Formula  System  Method  Remark  Result
sapphire (alumina)  Rh_Al, charge -3, spin 1/2, about C1 symmetry, nucleus: Al with 3 O at 1.78 Å, 2.29 Å from the atom with the most spin  PBEsol on HSE06 geometries  this charge is never the stable one  quadrupole coupling constant C_Q(²⁷Al) 6.09 MHz; atomic spin population (Voronoi partitioning) -0.015 electrons
wurtzite aluminum nitride  S_N–Si_Al, charge +1, spin 1/2, about Cs symmetry, nucleus: Al with 4 N at 1.88 to 1.91 Å, 3.17 Å from the atom with the most spin, mean of 2 alike  HSE  -  quadrupole coupling constant C_Q(²⁷Al) 2.34 MHz; EFG asymmetry (V_xx − V_yy)/V_zz 0.73; atomic spin population (Voronoi partitioning) 0.011 electrons; net s-electron spin within the atom's projector augmented-wave sphere 0.002 electrons; integrated p spin density inside the atomic PAW sphere 0.003 electrons; d-projected spin magnetization within the atom's PAW sphere 0.001 electrons